Computed values

| Crystal | System | Functional | Remark | Energy released per atom when isolated adatoms aggregate into the cluster (positive if exothermic) [eV] |
|---|---|---|---|---|
| 3-atom Ir cluster on CH3-covered Si(111) with full coverage of one CH3 on each top-layer Si atom | lowest form found, unreacted with the surface | PBEsol | the same calculation in r2SCAN+rVV10 missed its lab check; may include a change of the surface itself; an atom lies within the surface; includes the cost of raising sunken adatoms to the surface; rests on an intact structure that is metastable against reacting with the surface | -2.88 |